First-principles data

crystal  symmetry  case  functional  remark  result
Ni2Al3  P-3m1  D513 structure, in shear on (11-20) along [0001], other stresses relaxed  DFT-r2SCAN  the indices depend on the axes' setting, which may be turned 180° about c from the usual one  separation of the neighboring aluminum atoms pulled apart most when sheared to 0% strain 2.723 Å; separation of the neighboring aluminum atoms pulled apart most when sheared to 1.4% strain 2.741 Å; separation of the neighboring aluminum atoms pulled apart most when sheared to 3.5% strain 2.769 Å; separation of the neighboring aluminum atoms pulled apart most when sheared to 7% strain 2.820 Å; separation of the neighboring aluminum atoms pulled apart most when sheared to 10.5% strain 2.876 Å; separation of the neighboring aluminum atoms pulled apart most when sheared to 14% strain 2.939 Å
TiAl3  I4/mmm  tI8 D0₂₂, shear loading on (010) toward [100], all other stresses relaxed  DFT-r2SCAN  -  separation of the neighboring aluminum atoms pulled apart most when sheared to 17.5% strain 3.007 Å; separation of the neighboring aluminum atoms pulled apart most when sheared to 21% strain 3.079 Å; separation of the neighboring aluminum atoms pulled apart most when sheared to 24.5% strain 3.156 Å; separation of the neighboring aluminum atoms pulled apart most when sheared to 28% strain 3.237 Å